At the HISS level, AlPdPtMg(110) (F-43m) (8.7 Å film) (remark: doubtful: it includes the strain energy of another functional's geometry) shows a specific surface energy of 1.2 J m⁻².
At the MACE-MPA-0 (machine-learned potential) level, Ni4CoFe2(110) (I4/mmm) (7.0 Å film) shows a specific surface energy of 2.7 J m⁻².
According to r2SCAN meta-GGA, ZnIr2Sc3(101) (P4/mmm) (12.1 Å film) has a specific surface energy of 2.2 J m⁻².
According to HSE06 hybrid DFT, nickel trifluoride(11-20) (R-3) (12.0 Å film) (remark: doubtful: it includes the strain energy of another functional's geometry) has a specific surface energy of 0.3 J m⁻².
At the GGA-PBEsol level, Sn2La2Sr(100) (P4/mbm) (9.0 Å film) shows a specific surface energy of 1.0 J m⁻².
At the DFT-LDA level, ZnAg2Ca3(101) (P4/mmm) (3.4 Å film) (remark: doubtful: it includes the strain energy of another functional's geometry) shows a specific surface energy of 1.2 J m⁻².
At the EAM (force field) level, Cu3Pt4W(100) (I4/mmm) (7.8 Å film) shows a specific surface energy of 2.4 J m⁻².
According to PET-OMAD-S (machine-learned potential), In4PSb3(11-20) (R3m) (6.7 Å film) has a specific surface energy of 0.4 J m⁻².
According to HSE06 hybrid DFT, the (110) surface of Y5PtTe4 (I4/mmm) (11.9 Å film) (remark: doubtful: it includes the strain energy of another functional's geometry) has a specific surface energy of 0.5 J m⁻².
According to HSE06 hybrid DFT, the (001) surface of ScHfAg (Pnma) (18.1 Å film) (remark: doubtful: it includes the strain energy of another functional's geometry) has a specific surface energy of 2.2 J m⁻².
According to rMS-RPBEl, CoIr5(10-10) (P-62m) (16.1 Å film) (remark: not the ground state; doubtful: it includes the strain energy of another functional's geometry) has a specific surface energy of 3.1 J m⁻².
According to GGA-PBEsol, PbMnTeO6(11-20) (P312) (7.7 Å film) (remark: not the ground state) has a specific surface energy of 1.1 J m⁻².
At the N12 level, HfRb4Te4(110) (I-42m) (5.2 Å film) (remark: doubtful: it includes the strain energy of another functional's geometry) shows a specific surface energy of 0.2 J m⁻².
According to r2SCAN+SOC, AlAu(110) (I4/mcm) (12.3 Å film) (remark: doubtful: it includes the strain energy of another functional's geometry) has a specific surface energy of 0.8 J m⁻².
According to GGA-PBEsol, Rh3Ru4(0001) (P6_3/m) (4.3 Å film) has a specific surface energy of 2.7 J m⁻².
At the GGA-PBEsol level, Cs2TeCl4I2(101) (I4/mmm) (6.3 Å film) shows a specific surface energy of 0.1 J m⁻².
At the MEAM (force field) level, the (010) surface of MnFe4Ni (Amm2) (5.7 Å film) shows a specific surface energy of 2.2 J m⁻².
According to r2SCAN+SOC, Pd2YSb(11-20) (P6_3/mmc) (11.3 Å film) (remark: doubtful: it includes the strain energy of another functional's geometry) has a specific surface energy of 1.2 J m⁻².
According to r2SCAN meta-GGA, the (001) surface of NaLiTe (Pnma) (8.3 Å film) has a specific surface energy of 0.4 J m⁻².
At the GGA-PBEsol level, the (100) surface of NaAlSe2 (I4/mcm) (7.5 Å film) shows a specific surface energy of 0.2 J m⁻².
At the r2SCAN meta-GGA level, SnIn2O5(001) (Cmcm) (10.5 Å film) shows a specific surface energy of 1.2 J m⁻².
According to r2SCAN+D3(BJ), potassium hexafluorogermanate(110) (Fm-3m) (11.6 Å film) has a specific surface energy of 0.3 J m⁻².
According to GGA-PBEsol, the (311) surface of Mg2Si (Fm-3m) (22.9 Å film) has a specific surface energy of 1.3 J m⁻².
According to HSE06 hybrid DFT, ZnLaCa(100) (I4mm) (9.0 Å film) (remark: doubtful: it includes the strain energy of another functional's geometry) has a specific surface energy of 0.9 J m⁻².